Simulation summary

At the HSE06 ΔSCF on r2SCAN+rVV10 geometries level, a surface Hf atom (bonded to 4 O and 2 F, and to Br of the adsorbate; 1.1 Å below the adsorbate-free surface's top heavy atom) beside intact adsorbed HBr on fluorinated monoclinic HfO2(001), with 7.6 bridging F per nm² (coverage 0.95 per nm²) (remark: its lab check passed, but had no case like this; one of several forms of this termination; the surface is metastable, as it has a lower form; its calibration, in a metal, may not carry over; at best metastable, as a reacted form is lower; less sure for a transition metal in a compound) shows a Hf 4f7/2 BE (vs. E_vac of the adsorbate-free surface, one-point calibration to experiment) of 22.79 eV.